Relaxed structures from a DFT study of these cases:
- tricarbonyl(trimethylenemethane)ruthenium adsorbed on a full inhibitor layer of (3-aminopropyl)triethoxysilane (bound by APTES → SiC9H22NO3* + ½ H2; 1.3 per nm²) on bare Ru(0001)
- the reaction Ru(tmm)(CO)3 → Ru(tmm)(CO)2* + CO* (Ru(tmm)(CO)3 = tricarbonyl(trimethylenemethane)ruthenium) at a full inhibitor layer of (3-aminopropyl)triethoxysilane (bound by APTES → SiC9H22NO3* + ½ H2; 1.3 per nm²) on bare Ru(0001)
- the reaction Ru(tmm)(CO)3 → Ru(tmm)(CO)3* (between the inhibitors; Ru(tmm)(CO)3 = tricarbonyl(trimethylenemethane)ruthenium) at a full inhibitor layer of (3-aminopropyl)triethoxysilane (bound by APTES → SiC9H22NO3* + ½ H2; 1.3 per nm²) on bare Ru(0001)
- the reaction Ru(tmm)(CO)3 → C7H5O3Ru* + H* (by C-H scission; Ru(tmm)(CO)3 = tricarbonyl(trimethylenemethane)ruthenium) at a full inhibitor layer of (3-aminopropyl)triethoxysilane (bound by APTES → SiC9H22NO3* + ½ H2; 1.3 per nm²) on bare Ru(0001)
- the reaction [C9H22NO3Si]* + Ru(tmm)(CO)3 → [C9H22NO3Si]Ru(tmm)(CO)2* + CO (Ru(tmm)(CO)3 = tricarbonyl(trimethylenemethane)ruthenium) at a full inhibitor layer of (3-aminopropyl)triethoxysilane (bound by APTES → SiC9H22NO3* + ½ H2; 1.3 per nm²) on bare Ru(0001)
- tricarbonyl(trimethylenemethane)ruthenium adsorbed on a full inhibitor layer of (3-aminopropyl)triethoxysilane (bound by APTES → SiC9H22NO3* + ½ H2; 1.3 per nm²), less one molecule per cell, on bare Ru(0001)
- the reaction Ru(tmm)(CO)3 → Ru(tmm)(CO)2* + CO* (Ru(tmm)(CO)3 = tricarbonyl(trimethylenemethane)ruthenium) at a full inhibitor layer of (3-aminopropyl)triethoxysilane (bound by APTES → SiC9H22NO3* + ½ H2; 1.3 per nm²), less one molecule per cell, on bare Ru(0001)

They can include metastable forms and reference structures, such as a clean host or a free molecule. Learned potentials proposed many of the starting structures, and made any amorphous part.

A slab (C25H50N2O9Ru101Si2), relaxed in r2SCAN+rVV10 with the first 50 atoms held:
189
Lattice="13.485 0 0 -6.7425 11.6784 0 0 0 30" pbc="T T F"
Ru 0 1.557 6
Ru 2.697 1.557 6
Ru 5.394 1.557 6
Ru 8.091 1.557 6
Ru 10.788 1.557 6
Ru -1.349 3.893 6
Ru 1.348 3.893 6
Ru 4.045 3.893 6
Ru 6.742 3.893 6
Ru 9.439 3.893 6
Ru -2.697 6.229 6
Ru 0 6.229 6
Ru 2.697 6.229 6
Ru 5.394 6.229 6
Ru 8.091 6.229 6
Ru -4.046 8.564 6
Ru -1.349 8.564 6
Ru 1.348 8.564 6
Ru 4.045 8.564 6
Ru 6.742 8.564 6
Ru -5.394 10.9 6
Ru -2.697 10.9 6
Ru 0 10.9 6
Ru 2.697 10.9 6
Ru 5.394 10.9 6
Ru 1.348 0.779 8.126
Ru 4.045 0.779 8.126
Ru 6.742 0.779 8.126
Ru 9.439 0.779 8.126
Ru 12.136 0.779 8.126
Ru 0 3.114 8.126
Ru 2.697 3.114 8.126
Ru 5.394 3.114 8.126
Ru 8.091 3.114 8.126
Ru 10.788 3.114 8.126
Ru -1.349 5.45 8.126
Ru 1.348 5.45 8.126
Ru 4.045 5.45 8.126
Ru 6.742 5.45 8.126
Ru 9.439 5.45 8.126
Ru -2.697 7.786 8.126
Ru 0 7.786 8.126
Ru 2.697 7.786 8.126
Ru 5.394 7.786 8.126
Ru 8.091 7.786 8.126
Ru -4.046 10.121 8.126
Ru -1.349 10.121 8.126
Ru 1.348 10.121 8.126
Ru 4.045 10.121 8.126
Ru 6.742 10.121 8.126
Ru 2.699 1.553 10.234
Ru 0.001 6.227 10.218
Ru 5.39 6.225 10.245
Ru -4.047 8.56 10.243
Ru -1.347 8.559 10.246
Ru 6.741 8.564 10.234
Ru -2.7 10.906 10.228
Ru -0.006 10.901 10.246
Ru 2.689 10.892 10.225
Ru -0.004 1.554 10.254
Ru 5.39 1.567 10.264
Ru 8.094 1.565 10.276
Ru 10.783 1.554 10.27
Ru -1.336 3.902 10.263
Ru 1.338 3.892 10.264
Ru 4.045 3.894 10.257
Ru 6.743 3.888 10.273
Ru 9.42 3.887 10.254
Ru -2.68 6.227 10.261
Ru 2.697 6.215 10.259
Ru 8.088 6.229 10.254
Ru 1.343 8.565 10.263
Ru 4.047 8.564 10.252
Ru -5.395 10.896 10.251
Ru 5.394 10.905 10.253
Ru 1.373 0.74 12.285
Ru 4.011 0.754 12.284
Ru 6.731 0.78 12.336
Ru 9.465 0.754 12.32
Ru 12.167 0.762 12.288
Ru 2.697 3.108 12.277
Ru 5.342 3.122 12.342
Ru 10.797 3.13 12.292
Ru 1.347 5.453 12.292
Ru 4.005 5.454 12.279
Ru 6.731 5.497 12.339
Ru 9.429 5.483 12.268
Ru -0.007 7.745 12.305
Ru 2.703 7.735 12.326
Ru -2.697 7.809 12.349
Ru 5.412 7.783 12.27
Ru 8.072 7.826 12.276
Ru -4.053 10.138 12.287
Ru -1.365 10.128 12.283
Ru 6.76 10.121 12.292
Ru 0.035 3.066 12.353
Ru 8.096 3.109 12.38
Ru -1.356 5.401 12.377
Ru 1.305 10.084 12.363
Ru 4.107 10.086 12.356
H -0.026 9.328 13.411
C 2.637 10.624 13.778
H 10.728 3.672 14.147
C -2.129 4.643 14.241
H 2.687 11.664 14.209
H 2.07 7.979 14.448
N 6.526 0.693 14.52
H 9.53 5.915 14.456
N -2.69 8.037 14.534
H 5.763 1.357 14.618
O -0.034 2.812 14.637
C 8.145 3.188 14.566
O 6.708 5.592 14.615
C 3.456 9.699 14.569
H -0.626 11.448 14.641
H 1.771 1.867 14.727
O 5.277 3.279 14.669
H 8.915 3.943 14.709
H 5.677 7.346 14.695
H -2.052 8.814 14.691
H 3.243 3.376 14.759
C 3.041 8.325 14.835
H -3.617 8.381 14.77
H 0.094 0.096 14.997
H 9.469 1.547 14.959
C -3.038 5.623 15.017
H 3.79 7.564 14.992
H 7.944 8.011 14.989
Si 6.676 4.028 15.174
H 1.617 5.059 15.164
H -1.239 6.787 15.316
C 0.92 2.03 15.398
C 8.561 1.977 15.395
C 6.284 6.736 15.379
C -2.317 6.912 15.41
C 4.072 3.321 15.474
Si -0.978 3.894 15.463
C 4.511 10.139 15.466
H 4.749 11.197 15.452
C 7.492 0.916 15.623
H 5.379 9.495 15.561
H 0.9 6.578 15.694
H 3.847 1.192 15.765
H 1.221 11.634 15.83
C 0.356 0.713 15.861
H 10.06 5.141 15.928
C 7.466 7.539 15.857
C 1.139 5.56 16.02
H 4.075 4.239 16.062
H 1.25 2.645 16.241
H 5.653 6.4 16.208
H 1.12 0.178 16.433
C 3.995 2.1 16.36
H 8.881 2.302 16.395
O -0.071 4.893 16.372
H 8.189 6.915 16.387
H 12.963 0.856 16.489
H 6.914 1.179 16.517
H -2.531 7.172 16.453
H 7.132 8.333 16.53
O 11.625 3.054 16.555
Ru 2.781 9.561 16.661
O 6.451 4.083 16.798
C 0.924 9.15 16.917
H 4.904 2.008 16.954
H 2.99 6.065 16.982
O -0.196 8.897 17.042
H 3.159 2.187 17.055
C 2.043 5.586 17.228
H 8.424 4.514 17.3
H 2.244 4.572 17.582
C 2.788 11.127 17.734
C 7.43 4.464 17.765
C 3.769 8.46 17.824
C 11.419 3.384 17.929
H 1.581 6.148 18.041
H -1.985 4.468 18.071
H 7.181 5.468 18.127
H 10.398 3.078 18.175
O 9.577 0.394 18.393
H 7.716 2.479 18.559
H -0.057 2.964 18.574
O 4.384 7.82 18.562
H 12.311 1.586 18.705
C -1.078 2.666 18.821
C 7.431 3.474 18.906
H 6.44 3.418 19.357
H 8.143 3.782 19.674
H -1.265 2.915 19.867

A slab (C25H50N2O9Ru101Si2), relaxed in r2SCAN+rVV10 with the first 50 atoms held:
189
Lattice="13.485 0 0 -6.7425 11.6784 0 0 0 30" pbc="T T F"
Ru 0 1.557 6
Ru 2.697 1.557 6
Ru 5.394 1.557 6
Ru 8.091 1.557 6
Ru 10.788 1.557 6
Ru -1.349 3.893 6
Ru 1.348 3.893 6
Ru 4.045 3.893 6
Ru 6.742 3.893 6
Ru 9.439 3.893 6
Ru -2.697 6.229 6
Ru 0 6.229 6
Ru 2.697 6.229 6
Ru 5.394 6.229 6
Ru 8.091 6.229 6
Ru -4.046 8.564 6
Ru -1.349 8.564 6
Ru 1.348 8.564 6
Ru 4.045 8.564 6
Ru 6.742 8.564 6
Ru -5.394 10.9 6
Ru -2.697 10.9 6
Ru 0 10.9 6
Ru 2.697 10.9 6
Ru 5.394 10.9 6
Ru 1.348 0.779 8.126
Ru 4.045 0.779 8.126
Ru 6.742 0.779 8.126
Ru 9.439 0.779 8.126
Ru 12.136 0.779 8.126
Ru 0 3.114 8.126
Ru 2.697 3.114 8.126
Ru 5.394 3.114 8.126
Ru 8.091 3.114 8.126
Ru 10.788 3.114 8.126
Ru -1.349 5.45 8.126
Ru 1.348 5.45 8.126
Ru 4.045 5.45 8.126
Ru 6.742 5.45 8.126
Ru 9.439 5.45 8.126
Ru -2.697 7.786 8.126
Ru 0 7.786 8.126
Ru 2.697 7.786 8.126
Ru 5.394 7.786 8.126
Ru 8.091 7.786 8.126
Ru -4.046 10.121 8.126
Ru -1.349 10.121 8.126
Ru 1.348 10.121 8.126
Ru 4.045 10.121 8.126
Ru 6.742 10.121 8.126
Ru 2.698 1.56 10.239
Ru 6.744 3.89 10.242
Ru 0.005 6.232 10.233
Ru 8.094 6.213 10.225
Ru -4.047 8.552 10.242
Ru 1.344 8.565 10.246
Ru 4.046 8.568 10.246
Ru 6.739 8.571 10.241
Ru -5.41 10.914 10.238
Ru -2.696 10.897 10.234
Ru 2.698 10.912 10.249
Ru 5.399 10.916 10.175
Ru -0.024 1.548 10.268
Ru 5.394 1.562 10.252
Ru 8.077 1.573 10.267
Ru 10.805 1.551 10.286
Ru -1.335 3.895 10.265
Ru 1.351 3.904 10.263
Ru 4.046 3.895 10.252
Ru 9.429 3.885 10.269
Ru -2.693 6.231 10.257
Ru 2.693 6.226 10.26
Ru 5.394 6.224 10.252
Ru -1.351 8.561 10.251
Ru 0.002 10.896 10.272
Ru 1.372 0.788 12.278
Ru 4.014 0.781 12.269
Ru 6.693 0.773 12.338
Ru 9.41 0.793 12.299
Ru 0.062 3.092 12.329
Ru 2.76 3.105 12.272
Ru 5.384 3.147 12.295
Ru 10.806 3.149 12.293
Ru -1.366 5.436 12.339
Ru 6.72 5.449 12.318
Ru 1.363 5.486 12.34
Ru 4.069 5.451 12.293
Ru 9.417 5.458 12.296
Ru 5.358 7.738 12.291
Ru -0.013 7.798 12.28
Ru 2.708 7.759 12.273
Ru -4.064 10.143 12.313
Ru -1.349 10.115 12.273
Ru 1.324 10.081 12.316
Ru 4.039 10.089 12.334
Ru 6.77 10.095 12.346
Ru 8.106 3.111 12.412
Ru -2.666 7.791 12.35
Ru 8.064 7.839 12.377
Ru 12.127 0.782 12.59
H 8.056 6.309 13.369
C 7.943 9.262 13.857
H -4.579 9.894 14.11
C 3.357 9.932 14.135
H 9.255 0.784 14.251
C 11.93 1.137 14.43
H -2.077 3.799 14.428
C -1.68 4.836 14.392
N 6.365 0.77 14.487
H 1.417 1.329 14.522
N -2.775 8.028 14.52
H 5.682 0.032 14.64
C 8.502 2.867 14.566
O 0.477 3.118 14.574
O 1.133 5.702 14.642
Ru 5.282 10.469 14.646
H 5.883 1.651 14.684
H 2.503 2.715 14.666
H 9.478 3.364 14.678
H 5.867 7.633 14.73
H -3.777 7.991 14.706
H -2.48 8.991 14.665
O 2.277 9.739 14.65
H 2.842 6.787 14.846
H 9.88 5.749 14.864
C 8.707 1.411 15.015
C 1.549 2.299 15.034
Si -0.018 4.605 15.116
C 7.129 9.374 15.071
H -1.005 7.196 15.206
C -2.583 5.704 15.266
C 6.002 8.527 15.343
C 7.485 0.622 15.436
O 11.757 1.789 15.404
H 3.921 3.983 15.397
C -2.07 7.126 15.438
O 5.856 3.403 15.533
C 2.08 6.371 15.517
H 0.999 11.246 15.502
H -5.575 11.303 15.621
H 0.923 8.168 15.719
H 9.422 1.358 15.843
Si 7.446 3.74 15.8
H 5.026 5.271 15.83
O 7.683 5.36 15.922
C 7.174 10.55 15.873
C 4.789 4.217 16.019
H 2.554 5.615 16.146
H -2.701 5.245 16.256
C 4.422 10.807 16.264
H 7.159 0.964 16.424
C 1.435 7.446 16.354
H 5.705 8.406 16.379
C 1.584 2.078 16.526
H -2.212 7.476 16.467
H 8.555 7.791 16.56
H 2.374 1.355 16.744
O 0.075 4.7 16.749
H 0.634 1.665 16.868
H 2.216 7.991 16.89
H 6.913 10.483 16.923
H 6.43 6.545 17.041
H 1.799 2.997 17.068
H 9.807 3.029 17.074
C 7.407 6.065 17.135
H 0.739 7.02 17.075
H -1.623 3.6 17.222
O 7.746 3.127 17.315
O 3.873 10.997 17.261
C 8.472 7.102 17.401
C 4.514 3.958 17.486
H 9.439 6.627 17.572
H 4.293 2.902 17.65
C -0.773 4.08 17.714
H 3.659 4.548 17.827
C 9.059 3.185 17.864
H 7.349 5.364 17.974
H 5.377 4.216 18.1
H -0.203 3.29 18.211
H 9.238 4.185 18.284
H -1.806 5.898 18.259
H 8.213 7.685 18.289
H 9.053 1.134 18.51
C -1.222 5.106 18.731
C 9.208 2.128 18.933
H -0.359 5.562 19.218
H 10.212 2.158 19.362
H -1.84 4.632 19.497
H 8.48 2.287 19.731

A slab (C16H28NO6Ru101Si), relaxed in r2SCAN+rVV10 with the first 50 atoms held:
153
Lattice="13.485 0 0 -6.7425 11.6784 0 0 0 27.5" pbc="T T F"
Ru 0 1.557 6
Ru 2.697 1.557 6
Ru 5.394 1.557 6
Ru 8.091 1.557 6
Ru 10.788 1.557 6
Ru -1.349 3.893 6
Ru 1.348 3.893 6
Ru 4.045 3.893 6
Ru 6.742 3.893 6
Ru 9.439 3.893 6
Ru -2.697 6.229 6
Ru 0 6.229 6
Ru 2.697 6.229 6
Ru 5.394 6.229 6
Ru 8.091 6.229 6
Ru -4.046 8.564 6
Ru -1.349 8.564 6
Ru 1.348 8.564 6
Ru 4.045 8.564 6
Ru 6.742 8.564 6
Ru -5.394 10.9 6
Ru -2.697 10.9 6
Ru 0 10.9 6
Ru 2.697 10.9 6
Ru 5.394 10.9 6
Ru 1.348 0.779 8.126
Ru 4.045 0.779 8.126
Ru 6.742 0.779 8.126
Ru 9.439 0.779 8.126
Ru 12.136 0.779 8.126
Ru 0 3.114 8.126
Ru 2.697 3.114 8.126
Ru 5.394 3.114 8.126
Ru 8.091 3.114 8.126
Ru 10.788 3.114 8.126
Ru -1.349 5.45 8.126
Ru 1.348 5.45 8.126
Ru 4.045 5.45 8.126
Ru 6.742 5.45 8.126
Ru 9.439 5.45 8.126
Ru -2.697 7.786 8.126
Ru 0 7.786 8.126
Ru 2.697 7.786 8.126
Ru 5.394 7.786 8.126
Ru 8.091 7.786 8.126
Ru -4.046 10.121 8.126
Ru -1.349 10.121 8.126
Ru 1.348 10.121 8.126
Ru 4.045 10.121 8.126
Ru 6.742 10.121 8.126
Ru -0.003 1.561 10.243
Ru 2.689 1.563 10.248
Ru 8.084 1.559 10.247
Ru 10.804 1.563 10.246
Ru 1.348 3.883 10.221
Ru -2.699 6.228 10.211
Ru -0.015 6.227 10.226
Ru 2.707 6.229 10.231
Ru -2.694 10.904 10.233
Ru 0.001 10.898 10.247
Ru 5.4 1.559 10.263
Ru -1.336 3.906 10.26
Ru 4.047 3.897 10.275
Ru 6.741 3.889 10.264
Ru 9.431 3.892 10.26
Ru 5.399 6.225 10.271
Ru 8.086 6.228 10.262
Ru -4.048 8.57 10.252
Ru -1.353 8.564 10.258
Ru 1.356 8.565 10.258
Ru 4.048 8.566 10.256
Ru 6.741 8.566 10.25
Ru -5.389 10.898 10.258
Ru 2.7 10.905 10.252
Ru 5.394 10.902 10.255
Ru 1.377 0.735 12.306
Ru 6.752 0.722 12.334
Ru 12.128 0.743 12.301
Ru 4.008 0.756 12.28
Ru 9.471 0.774 12.299
Ru 2.696 3.061 12.282
Ru 5.36 3.088 12.337
Ru 8.122 3.097 12.339
Ru 10.804 3.097 12.275
Ru 1.326 5.435 12.335
Ru 4.034 5.494 12.32
Ru 6.76 5.475 12.339
Ru 9.475 5.454 12.299
Ru -2.68 7.792 12.326
Ru 0.02 7.838 12.286
Ru 2.692 7.818 12.289
Ru 5.406 7.82 12.291
Ru 8.073 7.828 12.285
Ru -4.034 10.132 12.3
Ru -1.354 10.095 12.28
Ru 1.365 10.087 12.287
Ru 4.049 10.117 12.302
Ru 6.741 10.115 12.305
Ru -1.322 5.456 12.423
Ru -0.006 3.071 12.556
C -2.591 6.255 14.028
C 2.131 5.614 14.132
C 0.033 2.263 14.239
H 9.88 5.777 14.231
H -2.784 7.387 14.184
H 9.529 1.194 14.311
N 6.65 0.523 14.504
C 8.309 3.013 14.499
O 3.263 5.825 14.536
O 5.381 3.083 14.615
O 6.766 5.387 14.578
H 5.97 1.249 14.714
H 3.339 3.269 14.687
H 9.083 3.768 14.696
Ru 0.264 4.993 14.656
H -0.564 11.312 14.659
H 5.664 7.109 14.763
H 8.08 7.726 14.833
C 8.811 1.676 15.037
Si 6.797 3.812 15.119
C -1.688 5.879 15.142
H -0.482 7.686 15.08
O 0.02 1.663 15.243
H 3.839 0.922 15.26
H 11.197 3.797 15.295
C 7.788 0.633 15.442
C 4.144 3.05 15.399
C 6.37 6.535 15.376
H 1.531 11.334 15.493
C -0.614 6.731 15.588
C -1.662 4.579 15.717
C 7.578 7.356 15.738
H 9.471 1.832 15.903
C 3.934 1.7 16.027
H 4.179 3.852 16.136
C 1.1 4.391 16.206
H 5.836 6.172 16.257
H 8.299 6.777 16.321
H 7.274 8.23 16.318
H 7.391 0.868 16.438
H 2.997 1.717 16.587
H -0.392 6.75 16.65
H 4.743 1.45 16.717
O 6.615 3.836 16.749
H -1.436 4.481 16.771
H 8.579 4.428 17.131
O 1.626 4.011 17.161
C 7.709 4.011 17.655
H 8 3.025 18.033
H 7.034 5.908 18.427
C 7.289 4.912 18.793
H 6.418 4.498 19.301
H 8.101 5.009 19.516

A slab (C16H28NO6Ru101Si), relaxed in r2SCAN+rVV10 with the first 50 atoms held:
153
Lattice="13.485 0 0 -6.7425 11.6784 0 0 0 27.5" pbc="T T F"
Ru 0 1.557 6
Ru 2.697 1.557 6
Ru 5.394 1.557 6
Ru 8.091 1.557 6
Ru 10.788 1.557 6
Ru -1.349 3.893 6
Ru 1.348 3.893 6
Ru 4.045 3.893 6
Ru 6.742 3.893 6
Ru 9.439 3.893 6
Ru -2.697 6.229 6
Ru 0 6.229 6
Ru 2.697 6.229 6
Ru 5.394 6.229 6
Ru 8.091 6.229 6
Ru -4.046 8.564 6
Ru -1.349 8.564 6
Ru 1.348 8.564 6
Ru 4.045 8.564 6
Ru 6.742 8.564 6
Ru -5.394 10.9 6
Ru -2.697 10.9 6
Ru 0 10.9 6
Ru 2.697 10.9 6
Ru 5.394 10.9 6
Ru 1.348 0.779 8.126
Ru 4.045 0.779 8.126
Ru 6.742 0.779 8.126
Ru 9.439 0.779 8.126
Ru 12.136 0.779 8.126
Ru 0 3.114 8.126
Ru 2.697 3.114 8.126
Ru 5.394 3.114 8.126
Ru 8.091 3.114 8.126
Ru 10.788 3.114 8.126
Ru -1.349 5.45 8.126
Ru 1.348 5.45 8.126
Ru 4.045 5.45 8.126
Ru 6.742 5.45 8.126
Ru 9.439 5.45 8.126
Ru -2.697 7.786 8.126
Ru 0 7.786 8.126
Ru 2.697 7.786 8.126
Ru 5.394 7.786 8.126
Ru 8.091 7.786 8.126
Ru -4.046 10.121 8.126
Ru -1.349 10.121 8.126
Ru 1.348 10.121 8.126
Ru 4.045 10.121 8.126
Ru 6.742 10.121 8.126
Ru 8.085 1.561 10.242
Ru 10.791 1.551 10.245
Ru -1.347 3.884 10.246
Ru 1.347 3.892 10.233
Ru 9.421 3.893 10.243
Ru -2.713 6.24 10.226
Ru 0.006 6.236 10.205
Ru -4.046 8.571 10.25
Ru 1.337 8.555 10.229
Ru 6.748 8.567 10.249
Ru -2.696 10.91 10.245
Ru 5.395 10.901 10.249
Ru 0.007 1.563 10.254
Ru 2.702 1.556 10.266
Ru 5.399 1.564 10.271
Ru 4.051 3.886 10.286
Ru 6.735 3.891 10.264
Ru 2.712 6.223 10.257
Ru 5.398 6.225 10.255
Ru 8.084 6.228 10.261
Ru -1.337 8.546 10.267
Ru 4.062 8.563 10.25
Ru -5.399 10.901 10.253
Ru 0.003 10.895 10.255
Ru 2.697 10.895 10.268
Ru 1.357 0.729 12.299
Ru 4.03 0.747 12.292
Ru 6.756 0.735 12.34
Ru 9.467 0.766 12.298
Ru 12.149 0.781 12.302
Ru 8.132 3.093 12.323
Ru 10.797 3.085 12.268
Ru -1.379 5.433 12.308
Ru 1.359 5.471 12.326
Ru 4.069 5.47 12.293
Ru 6.751 5.484 12.339
Ru 9.444 5.483 12.297
Ru -2.687 7.833 12.29
Ru 2.725 7.779 12.323
Ru 5.386 7.796 12.291
Ru 8.092 7.832 12.287
Ru -4.028 10.13 12.303
Ru -1.394 10.116 12.281
Ru 1.341 10.088 12.306
Ru 4.095 10.13 12.296
Ru 6.734 10.131 12.306
Ru -0.073 3.087 12.383
Ru 2.712 3.081 12.351
Ru 5.385 3.115 12.364
Ru 0.046 7.788 12.437
C 1.156 4.036 13.728
C -2.151 5.8 14.077
H 2.478 8.203 14.14
C 1.335 8.402 14.087
H 9.55 1.022 14.282
H 1.271 9.507 14.324
C 8.559 3 14.432
N 6.649 0.605 14.522
O 1.939 3.414 14.469
O -3.276 5.823 14.546
H 9.428 3.653 14.593
O 7.049 5.484 14.564
Ru -0.192 5.84 14.592
H 8.149 7.956 14.65
H 6.01 1.381 14.698
H -0.614 11.432 14.715
O 5.689 3.209 14.823
H 5.796 7.086 14.827
C 8.904 1.622 14.994
Si 7.158 3.922 15.142
H 3.644 1.554 15.209
H 3.846 4.056 15.178
H 2.56 6.322 15.341
C 0.832 7.621 15.257
H -1.205 8.385 15.265
C 6.619 6.61 15.376
C 7.783 0.719 15.468
C 7.754 7.568 15.604
H 1.446 11.397 15.638
C 4.556 3.435 15.72
C -0.521 7.68 15.729
H 9.606 1.728 15.834
C 1.588 6.539 15.774
C -0.587 4.686 16.007
C 3.951 2.11 16.101
H 8.584 7.097 16.13
H 7.399 8.433 16.169
H 6.227 6.222 16.32
H 7.397 1.09 16.426
H 4.918 3.966 16.601
H 4.655 1.511 16.685
H 3.054 2.273 16.7
O 7.198 4.018 16.781
H 9.222 4.529 16.823
H 1.434 6.226 16.799
H -0.707 7.455 16.774
O -0.882 3.978 16.867
C 8.372 4.408 17.505
H 8.174 5.384 17.96
H 8.906 2.413 18.117
C 8.684 3.381 18.568
H 9.554 3.692 19.149
H 7.836 3.26 19.244

A slab (C16H28NO6Ru101Si), relaxed in r2SCAN+rVV10 with the first 50 atoms held:
153
Lattice="13.485 0 0 -6.7425 11.6784 0 0 0 27.5" pbc="T T F"
Ru 0 1.557 6
Ru 2.697 1.557 6
Ru 5.394 1.557 6
Ru 8.091 1.557 6
Ru 10.788 1.557 6
Ru -1.349 3.893 6
Ru 1.348 3.893 6
Ru 4.045 3.893 6
Ru 6.742 3.893 6
Ru 9.439 3.893 6
Ru -2.697 6.229 6
Ru 0 6.229 6
Ru 2.697 6.229 6
Ru 5.394 6.229 6
Ru 8.091 6.229 6
Ru -4.046 8.564 6
Ru -1.349 8.564 6
Ru 1.348 8.564 6
Ru 4.045 8.564 6
Ru 6.742 8.564 6
Ru -5.394 10.9 6
Ru -2.697 10.9 6
Ru 0 10.9 6
Ru 2.697 10.9 6
Ru 5.394 10.9 6
Ru 1.348 0.779 8.126
Ru 4.045 0.779 8.126
Ru 6.742 0.779 8.126
Ru 9.439 0.779 8.126
Ru 12.136 0.779 8.126
Ru 0 3.114 8.126
Ru 2.697 3.114 8.126
Ru 5.394 3.114 8.126
Ru 8.091 3.114 8.126
Ru 10.788 3.114 8.126
Ru -1.349 5.45 8.126
Ru 1.348 5.45 8.126
Ru 4.045 5.45 8.126
Ru 6.742 5.45 8.126
Ru 9.439 5.45 8.126
Ru -2.697 7.786 8.126
Ru 0 7.786 8.126
Ru 2.697 7.786 8.126
Ru 5.394 7.786 8.126
Ru 8.091 7.786 8.126
Ru -4.046 10.121 8.126
Ru -1.349 10.121 8.126
Ru 1.348 10.121 8.126
Ru 4.045 10.121 8.126
Ru 6.742 10.121 8.126
Ru 1.346 3.892 10.246
Ru 9.432 3.89 10.25
Ru 0.003 6.233 10.242
Ru -4.047 8.563 10.246
Ru -1.346 8.558 10.247
Ru -2.698 10.904 10.236
Ru 0.002 10.893 10.246
Ru -0.001 1.558 10.26
Ru 2.697 1.555 10.257
Ru 5.395 1.557 10.266
Ru 8.084 1.561 10.251
Ru 10.793 1.557 10.258
Ru -1.346 3.892 10.252
Ru 4.044 3.894 10.259
Ru 6.74 3.895 10.264
Ru -2.697 6.227 10.251
Ru 2.699 6.224 10.25
Ru 5.394 6.233 10.26
Ru 8.09 6.231 10.257
Ru 1.346 8.564 10.251
Ru 4.049 8.566 10.252
Ru 6.744 8.565 10.256
Ru -5.396 10.9 10.258
Ru 2.698 10.899 10.252
Ru 5.394 10.9 10.259
Ru 6.746 0.719 12.339
Ru 1.375 0.8 12.34
Ru 4.031 0.754 12.279
Ru 9.44 0.766 12.289
Ru 2.687 3.135 12.29
Ru 5.358 3.11 12.338
Ru 8.117 3.106 12.338
Ru -0.003 3.167 12.294
Ru 10.817 3.157 12.281
Ru -1.346 5.449 12.303
Ru 1.352 5.448 12.303
Ru 4.007 5.479 12.292
Ru 6.749 5.491 12.341
Ru 9.49 5.469 12.289
Ru -2.698 7.79 12.305
Ru 0.003 7.786 12.302
Ru 2.703 7.784 12.309
Ru 5.363 7.789 12.293
Ru 8.125 7.791 12.29
Ru -3.99 10.103 12.29
Ru -1.368 10.087 12.286
Ru 1.367 10.078 12.294
Ru 4.006 10.086 12.295
Ru 6.748 10.09 12.338
Ru 12.117 0.79 12.35
H 9.475 1.172 14.293
C -0.021 0.058 14.351
N 6.616 0.554 14.515
C 8.344 3.032 14.503
O 6.816 5.429 14.592
H 5.937 1.288 14.71
O 5.419 3.152 14.657
H 3.386 3.392 14.698
H 9.15 3.765 14.671
H -0.601 11.346 14.669
H 11.294 0.028 14.796
H 2.131 0.418 14.76
C 12.182 0.649 14.78
C 1.142 0.863 14.773
H 12.054 1.726 14.803
H 1.075 1.945 14.778
H 5.975 9.685 14.776
H -5.66 9.857 14.754
C 6.85 10.328 14.771
H 5.952 7.257 14.865
H 8.432 7.576 14.895
C 8.8 1.68 15.039
Si 6.86 3.858 15.134
C 4.198 3.319 15.434
C 6.598 6.581 15.441
C 7.749 0.667 15.457
H 1.473 11.359 15.531
H 3.95 1.215 15.8
C 7.911 7.227 15.797
H 9.477 1.809 15.897
H 4.246 4.269 15.972
H 6.05 6.256 16.329
H 8.576 6.525 16.304
H 7.352 0.93 16.445
C 4.002 2.15 16.365
Ru 0.003 0.042 16.521
H 7.742 8.082 16.456
O 6.684 3.89 16.768
H 3.06 2.265 16.906
H 4.814 2.087 17.091
H 8.712 4.113 17.175
C -0.134 1.664 17.523
C 5.422 10.772 17.521
C -5.236 11.047 17.481
C 7.744 4.134 17.693
O -4.318 10.652 18.039
O -0.21 2.64 18.115
H 7.613 5.139 18.106
O 4.625 10.195 18.105
H 7.892 2.102 18.399
C 7.712 3.102 18.796
H 6.742 3.106 19.294
H 8.483 3.318 19.538
